DFT results

rutile TiO2 with 1 Zn for Ti and 2 Ta for Ti in 16 formula units, lowest arrangement found, stress-free, space group Cm, the ideal rutile cell's axes a ≤ b, single domain at 0 K and fixed strain by LDA (remark: the same calculation in r2SCAN+rVV10 missed its lab check; the rutile cell can't hold a distortion that may lower it; a very soft mode makes the permittivity uncertain along one axis; functionals disagree on how polar it is; the cell is polar, so this may be a frozen ferroelectric's response; undoped rutile TiO2 comes out much too soft) -> min. principal dielectric constant (static) 121, middle eigenvalue of the static dielectric tensor 180, static dielectric constant κ along the highest-permittivity principal axis 520
regular Si-O bond near the interface of SiO2 on the polar faces of 4H-SiC (model 4), 1.4 Å into the amorphous SiO2 from interface 1, the Si face, (0001), of 4H-SiC against SiO2, total charge 0, reaction: Si-O + H2O → Si-OH + H-O by HISS (remark: one path at one site in one model; not checked against measurements) -> EIS relative to neutral site + H2O(g) -0.06 eV, energy at the top of the minimum-energy path relative to the unreacted neutral site and isolated H2O 1.54 eV, final-state energy relative to the isolated neutral site and gas-phase H2O 0.81 eV